DFT results

Within HSE, Ge at the N position (Ge_N) (5-fold site) in K2BC3N3 in Fdd2, #43 (site fraction 1/12) is found to have a length of lattice vector a of 10.34 Å, a lattice parameter b of 14.15 Å, a unit cell dimension c of 9.542 Å, a mean distance between the dopant and the closest atom of 1.732 Å and a relative variation of the volume per atom of 5.931 %. Within r²SCAN, Zr substituting for Mg (4-fold site) in Mg2SiO4 in Cmc21 (1 in 12) is found to have a length of lattice vector a of 2.789 Å, a lattice parameter b of 9.511 Å, a unit cell dimension c of 9.446 Å, a mean distance between the dopant and its 4 nearest neighbours of 2.247 Å and a relative variation of the volume per atom of 3.213 %. intermetallic Ti6InBi in Amm2, #38 was studied in r²SCAN, where its length of lattice vector a equals 4.789 Å, its lattice parameter b equals 6.013 Å and its unit cell dimension c equals 10.14 Å. Li3TeF in Pm-3m, #221 was studied in GGA-PBEsol, where its length of lattice vector a equals 4.166 Å, its mass density equals 3.844 g/cm3, its average nearest-neighbor distance ⟨d_NN⟩ equals 2.256 Å and its average nearest-neighbor distance around Li (CN = 2) equals 2.083 Å. Within r²SCAN, the magnesium zinc telluride MgZn2Te3 in Cmc2_1, #36 is found to have a length of lattice vector a of 4.386 Å, a lattice parameter b of 22.96 Å and a unit cell dimension c of 7.217 Å. Cu at the Ni position (Cu_Ni) (site 1 of 3) in intermetallic CrNi7 in P-6m2, #187 (site fraction 1/21) was studied in GGA-PBEsol, where its length of lattice vector a equals 4.922 Å, its unit cell dimension c equals 3.993 Å, its mean distance between the dopant and its 12 nearest neighbours equals 2.464 Å and its relative variation of the volume per atom equals 0.288 %. Cu at the Zn position (Cu_Zn) (site 5 of 6) in Zn6STe5 in Pm, #6 (site fraction 1/12) was studied in r²SCAN, where its length of lattice vector a equals 7.283 Å, its lattice parameter b equals 4.214 Å, its unit cell dimension c equals 10.40 Å, its mean distance between the dopant and its 4 nearest neighbours equals 2.549 Å and its relative variation of the volume per atom equals -1.287 %. LaAu9Bi2 in C2/m was studied in r²SCAN, where its length of lattice vector a equals 9.735 Å, its lattice parameter b equals 5.622 Å and its unit cell dimension c equals 9.899 Å. Te at the Se position (Te_Se) (site 3 of 4) in MgZn2SSe2 in Cm, #8 (site fraction 1/8) was studied in r²SCAN, where its length of lattice vector a equals 20.89 Å, its lattice parameter b equals 4.039 Å, its unit cell dimension c equals 6.994 Å, its mean distance between the dopant and its 4 nearest neighbours equals 2.594 Å and its relative variation of the volume per atom equals 2.082 %. As at the P position (As_P) in ordered In0.5Ga0.5P0.5Sb0.5 in I2_12_12_1, #24 (site fraction 1/8) was studied in r²SCAN, where its length of lattice vector a equals 6.007 Å, its lattice parameter b equals 6.028 Å, its unit cell dimension c equals 12.02 Å, its mean distance between the dopant and its 4 nearest neighbours equals 2.553 Å and its relative variation of the volume per atom equals 0.709 %. Within r²SCAN, La at the U position (La_U) in uranium rhenium boride UReB3 in P6_3/mmc, #194 (site fraction 1/6) is found to have a length of lattice vector a of 5.102 Å, a unit cell dimension c of 5.112 Å, a mean distance between the dopant and its 12 nearest neighbours of 2.732 Å and a relative variation of the volume per atom of 1.923 %. intermetallic MoFeGa in P-62m, #189 was studied in r²SCAN, where its length of lattice vector a equals 6.996 Å and its unit cell dimension c equals 2.774 Å.